compound	symmetry	system	functional	remark	result
MoW4Al	C2/m, monoclinic	-	r²SCAN	-	volume 16 Å³ per atom
VRuAg2	P4/nmm, tetragonal	-	PET-OMAD-S (machine-learned potential)	-	formation energy 0.0 eV per atom
NaIBr3	P-1, triclinic	-	GGA-PBEsol	without LO-TO splitting	highest zone-center phonon frequency 209 cm⁻¹
SrCaAuAg	F-43m	(110) surface, 10.5 Å film	r²SCAN	doubtful	density of states within about 0.2 eV of the Fermi level 0.761 states/eV per atom
Fe3S8	R-3	neutral S vacancy (4-fold site), 33-atom cell	GGA-PBEsol	-	density of states within about 0.4 eV of the Fermi level 0.605 states/eV per atom; spin polarisation near the Fermi level -9.92 %; net spin moment of the cell 4.219 μB; largest spin moment on one atom 0.495 μB
Ru2Si	-	film, in (010) orientation,, slab thickness of about 8 Å	optB88-vdW	-	work function 4.8 eV
CdHg11S12	Pm, monoclinic	-	WC	doubtful: it includes the strain energy of another functional's geometry	formation energy -0.3 eV per atom
YScCu2O4	P-3m1, trigonal	(11-20) surface, t_film = 5.0 Å	GGA-PBEsol	-	ionization potential 3.9 eV
SrAu5Ga	I-4m2, tetragonal	-	PET-OMat-S (machine-learned potential)	-	formation energy -0.4 eV per atom
Zr2Ta3Ge4	P21/c	-	HSE12s	-	density of states within about 0.4 eV of the Fermi level 0.304 states/eV per atom
Cu4MnTeSe3	Cm, monoclinic	-	PET-OMat-S (machine-learned potential)	-	bulk modulus 59 GPa
WCrB	Pnma, orthorhombic	(001) surface, t_film = 10.6 Å	r²SCAN	-	surface energy 3.7 J/m²